formula  space group  case  method  remark  mean atomic volume [A^3/atom]
trigonal MgHg7S6Se2  No. 156  -  PBEsol  -  26.0
orthorhombic Zn3SSe2  No. 36  -4.5% biaxial strain in the (100) plane  PBEsol  -  20.3
double perovskite La2CrFeO6  No. 148  -2% uniaxial strain along [0001]  MACE-MPA-0 (machine-learned potential)  not the ground state  12.3
In3Ag5O4  C2/m  at 6 GPa  LDA  -  16.6
trigonal HfSSe  No. 156  +1.5% uniaxial strain along [1-100]  PBE+D3(BJ)  -  23.1
rhombohedral LiInNCl  No. 160  -  PET-OMat-S+D3(BJ) (machine-learned potential)  -  15.4
monoclinic Ta2NbW2C5  No. 12  -1.5% uniaxial strain along [001]  PET-OMAD-S (machine-learned potential)  -  10.7
tetragonal SnGe2S3  No. 139  -  SevenNet-l3i5 (machine-learned potential)  -  22.3